First-principles data

DFT-LDA predicts that a (100) slab of orthorhombic AlAgO2 (space group Pna21, No. 33) (film 10.7 angstroms in thickness) has an ionization energy of 5.68 eV.
GGA-PBEsol gives a (11-20) slab of trigonal HgCdTe2 (space group P3m1, No. 156) (film 6.9 angstroms in thickness) an ionization energy of 5.30 eV.
HSE06+D3 gives a freestanding sheet of monoclinic CdVI4 (space group C2/m, No. 12) (1-layer slab) an ionization energy of 6.31 eV.
DFT-LDA predicts that a (010) slab of monoclinic AuSr2N (space group P21/m, No. 11) (film 7.8 angstroms in thickness) has an ionization energy of 3.12 eV.
GGA-PBEsol gives a (11-20) slab of rhombohedral Fr2HCl (space group R-3m, No. 166) (film 14.2 angstroms in thickness) an ionization energy of 3.45 eV.
DFT-LDA gives a (110) slab of monoclinic AgYS2 (space group C2/m, No. 12) (film 11.5 angstroms in thickness) an ionization energy of 5.69 eV.
GGA-PBEsol predicts that a (100) slab of orthorhombic Zn2NBr (space group Pna21, No. 33) (film 12.4 angstroms in thickness) has an ionization energy of 5.71 eV.
GGA-PBEsol predicts that a (100) slab of tetragonal InTl4Br5 (space group I4/m, No. 87) (film 20.7 angstroms in thickness) has an ionization energy of 5.04 eV.
HSE12s predicts that a (100) slab of monoclinic Al2Ga4AsSb5 (space group C2, No. 5) (film 12.8 angstroms in thickness) has an ionization energy of 5.09 eV.
rVV10 gives a freestanding sheet of monoclinic Ga2TeSe (space group C2/m, No. 12) (2 layers thick) an ionization energy of 5.29 eV.
HISS gives the (11-20) surface of SrMnF6 (space group R-3m) (10.7 Å film) an ionization energy of 11.83 eV.
OFR2 gives a freestanding sheet of trigonal GaInSTe (space group P-3m1, No. 164) (3 layers thick) (remark: doubtful) an ionization energy of 5.02 eV.
vdW-DF3-opt1 predicts that a freestanding sheet of beta-TeI (1-layer slab) has an ionization energy of 5.96 eV.
r2SCAN+rVV10 gives a freestanding sheet of monoclinic InSeF (space group C2/m, No. 12) (2 layers thick) an ionization energy of 6.41 eV.
r²SCAN gives a (001) slab of tetragonal HgRb2GeSe4 (space group I-42m, No. 121) (film 6.9 angstroms in thickness) an ionization energy of 5.72 eV.
DFT-LDA predicts that a freestanding sheet of rhombohedral ZnPbTe2 (space group R3m, No. 160) (1-layer slab) (remark: doubtful) has an ionization energy of 5.73 eV.